First-principles data

HSE06 predicts that AcCs₂F₆ (space group P6̄2m, No. 189) has a sizes of the largest moments within atomic spheres (F) of 0.24 μB.

r2SCAN gives Al₅As₂PSe₃ (space group Pmm2, No. 25) a hole mass (along a) of 0.39 m_e and a hole mass (along c) of 4.4 m_e.

r2SCAN gives AgMgBa₂ (space group Cmcm, No. 63) a field gradient Vzz (Ba) of 4.04 ×10²¹ V/m², a field gradient's asymmetry (Ba) of 0.96, a quadrupole coupling size (Ba) of 23.0 MHz, a highest NQR line (Ba) of 13.2 MHz, a field gradient Vzz (Mg) of 0.54 ×10²¹ V/m² and a field gradient's asymmetry (Mg) of 0.59.

r2SCAN gives SnCoZr (space group Pnma, No. 62) a mean Bader charge (Zr) of 1.47 e, a mean Bader charge (Co) of -1.01 e and a mean Bader charge (Sn) of -0.46 e.